crystal & symmetry & system & theory & result \\
\hline
AlTiGe & P6̄2m & at the lattice parameters of ScAlGe & r2SCAN & density of states within about 0.2 eV of the Fermi level 0.511 states/eV per atom; spin polarisation near the Fermi level 8.01 %; largest spin moment on one atom 0.593 μB \\
Pd₅AuAs & P4/mmm & - & optB88-vdW & density of states within about 0.2 eV of the Fermi level 0.476 states/eV per atom \\
SnLaO & P4/nmm & - & PBEsol & density of states within about 0.2 eV of the Fermi level 0.233 states/eV per atom; Drude plasma energy (mean over directions) 4.448 eV; Drude plasma energy (in the basal plane) 5.386 eV; Drude plasma energy (along c) 1.160 eV; resistivity times mean free path, ρλ (mean over directions) 24.23 10⁻¹⁶ Ω m²; resistivity times mean free path, ρλ (in the basal plane) 17.07 10⁻¹⁶ Ω m² \\
NbNi2 & Cmcm & +1.6% biaxial strain in the (001) plane, other dimensions held & LAK & density of states within about 0.2 eV of the Fermi level 0.520 states/eV per atom \\